{"compound": "Y3RhIn3Ge2", "space_group": "P-62m", "method": "r2SCAN", "dNN(Rh–In) [Å]": 2.78, "dNN(In–Ge) [Å]": 2.81, "dNN(Y–Rh) [Å]": 2.96}
{"compound": "Rb5SI2Br", "space_group": "No. 63", "method": "r²SCAN+rVV10", "dNN(Rb–S) [Å]": 3.15, "dNN(Rb–Br) [Å]": 3.26, "dNN(Rb–I) [Å]": 3.73}
{"compound": "Zr2Ti3Ir", "space_group": "P63/mmc", "method": "r2SCAN", "dNN(Ti–Ir) [Å]": 2.60, "minimum Zr–Zr interatomic distance [Å]": 3.00}
{"compound": "Sc2Ru6BC", "space_group": "No. 225", "method": "r2SCAN", "dNN(Ru–C) [Å]": 2.01, "dNN(Ru–B) [Å]": 2.06, "dNN(Sc–Ru) [Å]": 2.88}
{"compound": "Tl3WBr8", "space_group": "No. 36", "method": "r²SCAN+U+rVV10", "dNN(W–Br) [Å]": 2.52, "dNN(Tl–Br) [Å]": 2.88}
{"compound": "HfCoRhCu", "space_group": "No. 47", "method": "r2SCAN", "dNN(Hf–Co) [Å]": 2.67, "dNN(Rh–Cu) [Å]": 2.67}
{"compound": "LaMgIn5", "space_group": "No. 123", "method": "r2SCAN", "dNN(Mg–In) [Å]": 2.94, "minimum In–In interatomic distance [Å]": 3.15, "dNN(La–In) [Å]": 3.35}
{"compound": "Y2CoGa", "space_group": "Amm2", "method": "r2SCAN", "dNN(Co–Ga) [Å]": 2.57, "dNN(Y–Co) [Å]": 2.94, "dNN(Y–Ga) [Å]": 2.97}
{"compound": "PdPt6Sb2", "space_group": "Immm", "method": "r2SCAN", "dNN(Pt–Sb) [Å]": 2.64, "dNN(Pd–Pt) [Å]": 2.81}
{"compound": "BaCu2Sb2", "space_group": "No. 139", "method": "r2SCAN", "dNN(Cu–Sb) [Å]": 2.65, "dNN(Ba–Sb) [Å]": 3.62}
{"compound": "TiCoC", "space_group": "No. 189", "method": "r2SCAN", "dNN(Co–C) [Å]": 2.09, "dNN(Ti–C) [Å]": 2.31}
{"compound": "CaGa5", "space_group": "Immm", "method": "r2SCAN", "minimum Ga–Ga interatomic distance [Å]": 2.65, "dNN(Ca–Ga) [Å]": 3.08}
{"compound": "LiCmOSe", "space_group": "No. 129", "method": "r2SCAN", "Cm–O nearest-neighbor distance [Å]": 2.32, "dNN(Li–Se) [Å]": 2.54}
{"compound": "Tl2HgSnI4", "space_group": "No. 12", "method": "r²SCAN+rVV10", "dNN(Sn–I) [Å]": 3.13, "dNN(Tl–I) [Å]": 3.38, "dNN(Tl–Hg) [Å]": 3.46}
{"compound": "K3IBrCl", "space_group": "No. 11", "method": "r²SCAN+rVV10", "dNN(K–Cl) [Å]": 3.02, "dNN(K–Br) [Å]": 3.26, "dNN(K–I) [Å]": 3.54}
{"compound": "Ti2VIr", "space_group": "No. 123", "method": "r2SCAN", "dNN(Ti–Ir) [Å]": 2.69, "dNN(Ti–V) [Å]": 2.70}
{"compound": "KZnAsTe3", "space_group": "P21/m", "method": "r²SCAN+rVV10", "dNN(Zn–Te) [Å]": 2.64, "dNN(As–Te) [Å]": 2.65, "dNN(K–Te) [Å]": 3.56}
{"compound": "Rb3Co(CN)6", "space_group": "No. 14", "method": "r2SCAN", "dNN(C–N) [Å]": 1.16, "dNN(Co–C) [Å]": 1.87, "dNN(Rb–N) [Å]": 2.92}
{"compound": "Mg2Pd3Si", "space_group": "No. 65", "method": "r2SCAN", "dNN(Pd–Si) [Å]": 2.54, "dNN(Mg–Pd) [Å]": 2.64}
{"compound": "GdSiI", "space_group": "P-3m1", "method": "r²SCAN+rVV10", "minimum Si–Si interatomic distance [Å]": 2.38, "dNN(Gd–Si) [Å]": 2.99, "dNN(Gd–I) [Å]": 3.15}
{"compound": "SiO2", "space_group": "No. 74", "method": "r2SCAN", "dNN(Si–O) [Å]": 1.60}
{"compound": "Ti8NiAu3", "space_group": "No. 123", "method": "r2SCAN", "dNN(Ti–Ni) [Å]": 2.61, "minimum Ti–Ti interatomic distance [Å]": 2.80, "dNN(Ti–Au) [Å]": 2.84}
{"compound": "Ti8FeAg3", "space_group": "No. 123", "method": "r2SCAN", "dNN(Ti–Fe) [Å]": 2.55, "minimum Ti–Ti interatomic distance [Å]": 2.79, "dNN(Ti–Ag) [Å]": 2.91}
{"compound": "In5GaSn", "space_group": "No. 74", "method": "r2SCAN", "minimum Ga–Ga interatomic distance [Å]": 2.66, "dNN(In–Ga) [Å]": 3.00, "minimum In–In interatomic distance [Å]": 3.01, "dNN(In–Sn) [Å]": 3.32}
{"compound": "ordered V3Ge0.75Si0.25", "space_group": "No. 47", "method": "r2SCAN", "minimum V–V interatomic distance [Å]": 2.29, "dNN(V–Si) [Å]": 2.60, "dNN(V–Ge) [Å]": 2.64}
{"compound": "MgPtCu4", "space_group": "No. 216", "method": "r2SCAN", "minimum Cu–Cu interatomic distance [Å]": 2.40, "dNN(Mg–Cu) [Å]": 2.82, "dNN(Pt–Cu) [Å]": 2.82}
{"compound": "LaYTeO6", "space_group": "No. 163", "method": "r2SCAN", "dNN(Te–O) [Å]": 1.93, "dNN(Y–O) [Å]": 2.26, "dNN(La–O) [Å]": 2.47}
{"compound": "Ti2TaAl", "space_group": "No. 123", "method": "r2SCAN", "dNN(Ti–Ta) [Å]": 2.79, "dNN(Ti–Al) [Å]": 2.82}
{"compound": "CaPdAs", "space_group": "No. 187", "method": "r2SCAN", "dNN(Pd–As) [Å]": 2.45, "dNN(Ca–As) [Å]": 3.19}
{"compound": "RbMgInF6", "space_group": "No. 74", "method": "r2SCAN", "dNN(Mg–F) [Å]": 1.91, "dNN(In–F) [Å]": 2.06, "dNN(Rb–F) [Å]": 2.84}
{"compound": "Fe5Pt3", "space_group": "No. 65", "method": "r2SCAN", "dNN(Fe–Pt) [Å]": 2.60, "minimum Fe–Fe interatomic distance [Å]": 2.66}
{"compound": "Ti2IrPd2PtAl2", "space_group": "No. 115", "method": "r2SCAN", "dNN(Ti–Ir) [Å]": 2.66, "dNN(Ti–Pd) [Å]": 2.66, "dNN(Ir–Al) [Å]": 2.68, "dNN(Pd–Al) [Å]": 2.68, "dNN(Pt–Al) [Å]": 2.68}